First-principles data

Formula, Symmetry, System, Functional, Remark, Energy difference ΔE with respect to the P-43m ordered configuration [meV per atom]
cubic Al4Sb3P, P-43m, P-42m ordered phase, SevenNet-0 (machine-learned potential), -, 0.000
orthorhombic GaB3P4, Amm2, Imm2 ordered phase, GGA-PBEsol, -, 9.230
cubic Al3InN4, P-43m, P-42m ordered phase, SCAN, -, 0.000
orthorhombic Ag3NbSe4, Imm2, -, GGA-PBE, doubtful: it includes the strain energy of another functional's geometry, 172.9
Al3InP4, P-43m, P-42m order, AM05, -, 0.000
orthorhombic ZnCd3S4, Amm2, Ima2 ordered phase, GGA-PBEsol, doubtful: it includes the strain energy of another functional's geometry, 8.808
orthorhombic Sn3SiC4, Amm2, Imm2 ordered phase, rSCAN, doubtful: it includes the strain energy of another functional's geometry, 35.49
orthorhombic Zn3HgTe4, Amm2, Imm2 ordered phase, PW91, doubtful: it includes the strain energy of another functional's geometry, 4.264